Within PBEsol, wurtzite Al0.75Sc0.25N with Hf on 6.25% of the cation sites and compensating vacancies on 2.08% of the cation sites (stress-free, one quasi-random Al32Sc12Hf3N48 cell) (remark: the same calculation in r2SCAN+rVV10 missed its lab check) is found to have an electromechanical coupling kt² of 23.8 %.
A Ga atom (bonded to 5 O; 3.97 Å from the defect) at interstitial H (charge -1; as a hydroxyl; nearest metals Zn at 2.3 Å, Zn at 2.5 Å, In at 2.5 Å, In at 2.8 Å and Ga at 3.0 Å) in a-In–Ga–Zn–O with cation ratio In:Ga:Zn = 3:1:1 was studied in HSE06 on r2SCAN geometries (remark: such values missed their lab check; a learned potential made the glass; metals trap two of the electrons, and in HSE06 such forms are almost never as stable as charge +1; includes a lasting rearrangement of the glass), where its quadrupole coupling C_Q of ⁷¹Ga equals -18.1 MHz.
the decomposition CH₃C* → CH₂C* + H* over Si-terminated IrSi(011), indexed with b < a < c was studied in RPBE//rev-vdW-DF2, where its activation barrier from the adsorbed reactant equals 0.99 eV.
Within rev-vdW-DF2, the reaction Mo(N(CH3)2)4* → Mo(CH3NCH2)(N(CH3)2)3* + H* on Mo(110) precovered with 11.4 O per nm² (1.75 nm² cell) (remark: this method missed its lab check on clean surfaces' barriers; the layer has a lower arrangement that the search missed; any barrier to entering the layer is left out) is found to have an energy of the transition state relative to the gas-phase reactant of -1.54 eV.